According to PBEsol, the LiVTiSe₄(010) surface (Cm) (3.5 Å film) has an electron affinity (EA) of 5.21 eV. At the HSEsol level, the (110) surface of ScCuSSe (C2/m) (10.7 Å film) shows an electron affinity (EA) of 3.85 eV. According to HISS+SOC, the Be₂ZnTe₃(010) surface (Cc) (6.1 Å film) has an electron affinity (EA) of 3.63 eV. According to AM05, the TaAlN₂(112̄0) surface (P3m1) (6.2 Å film) has an electron affinity (EA) of 3.11 eV. At the r2SCAN level, the CoPTe(001) surface (P2₁3) (8.6 Å film) shows an electron affinity (EA) of 4.67 eV. According to PBEsol, the chalcopyrite CuBSe₂(110) surface (5.6 Å film) has an electron affinity (EA) of 4.82 eV. According to PBEsol, the (11-20) surface of Na4BaAs2 (R-3m) (12.5 Å film) has an electron affinity (EA) of 2.92 eV. At the HSE06 level, a (100)-oriented slab of HfZrSn₂S₈ (about 12 Å thick) shows an electron affinity (EA) of 5.30 eV. According to LDA, the CdHg₂SeTe₂(100) surface (Imm2) (9.0 Å film) has an electron affinity (EA) of 4.57 eV. According to r2SCAN, the TiSnS₄(001) surface (P2₁/c) (12.2 Å film) has an electron affinity (EA) of 5.35 eV. At the optPBE-vdW level, a (100) film of Fr4OCl2 (about 14 Å thick (on the ordered crystal's own axes), with Cs for the outermost Fr) shows an electron affinity (EA) of 2.24 eV. According to vdW-DF3-opt2, the SrCaHgP₂(110) surface (Cmc2₁) (12.3 Å film) has an electron affinity (EA) of 2.72 eV. According to r2SCAN, a (001)-oriented slab of calcium hexafluorotitanate (about 8 Å thick, with Br for the outermost F) has an electron affinity (EA) of 4.89 eV. According to HSE06, the Rb₂MgCl₂Br₂(100) surface (I4/mmm) (10.0 Å film) has an electron affinity (EA) of 1.58 eV. At the HSE06 level, the Na₂CdTiO₄(100) surface (I4̄) (10.2 Å film) shows an electron affinity (EA) of 3.11 eV. According to r2SCAN, the Fr₂Na₃I₅(010) surface (C2/m) (4.9 Å film) has an electron affinity (EA) of 1.29 eV.